Simulation summary

hydroxylated (-111) face of monoclinic-phase HfO2 bearing 2.3 terminal and 2.3 bridging OH groups per square nanometer, surface Hf atom (bonded to 6 O; 2.1 Å below the adsorbate-free surface's top heavy atom) beside the adsorbed product of the step O-H* + (O)2Hf(NMe2)2* → (O)3Hf(NMe2)* + HNMe2 (earlier: Hf(NMe2)4 binds at O-H and loses NMe2 as HNMe2, then the grafted group loses NMe2 as HNMe2 to another O-H), areal coverage of 0.76 per square nanometer by r²SCAN ΔSCF on r²SCAN+rVV10 geometries (remark: its lab check passed, but had no case like this; its calibration, in a metal, may not carry over; the product may have lower forms; less sure for a transition metal in a compound) → Hf 4f7/2 core-level binding energy (CLBE, from the surface's pre-adsorption vacuum level, aligned to one measured peak) 21.30 eV
α-cristobalite SiO2(101) with 4.9 single silanols per nm², Hf atom (in C7H12HfNO2; bonded to 2 O, N and 5 C, and to O of the surface) of the adsorbed product of the step O-Hf(C5H5)(NMe2)2* + H2O2 → O-Hf(C5H5)(NMe2)(OOH)* + HNMe2 (earlier: HfCp(NMe2)3 binds at O-H and loses NMe2 as HNMe2), coverage 0.61 per nm² by HSE06 ΔSCF on r²SCAN+rVV10 geometries (remark: its lab check passed, but had no case like this; its calibration, in a metal, may not carry over; the product may have lower forms; less sure for a transition metal in a compound) → Hf 4f7/2 core-level binding energy (CLBE, from the surface's pre-adsorption vacuum level, aligned to one measured peak) 21.38 eV
Si(100)-(2×1), with one H on each dimer atom, Hf atom (in C9H17HfN2; bonded to 2 N and 5 C, and to Si of the surface) of the adsorbed product of the step Si-H* + HfCp(NMe2)3 → Si-Hf(C5H5)(NMe2)2* + HNMe2, coverage 0.85 per nm² by PBEsol ΔSCF on r²SCAN+rVV10 geometries (remark: its lab check passed, but had no case like this; its calibration, in a metal, may not carry over; the product may have lower forms; less sure for a transition metal in a compound) → Hf 4f7/2 core-level binding energy (CLBE, from the surface's pre-adsorption vacuum level, aligned to one measured peak) 20.10 eV